First-principles data

Er-Tl compound ErTl in Pm-3m / DFT (r2SCAN) / g(EF) 0.72 per eV per atom
Ta-W compound Ta5W in Cmmm / DFT (r2SCAN) / plasma frequency ωp 6.91 eV / rms electron group velocity at EF 5.50 ×10⁵ m/s / figure of merit ρ0λ 6.06 ×10⁻¹⁶ Ω m² / smallest intraband plasma frequency 5.90 eV / maximum Drude plasma frequency 8.07 eV / resistivity–mean free path product along the best axis 4.38 ×10⁻¹⁶ Ω m²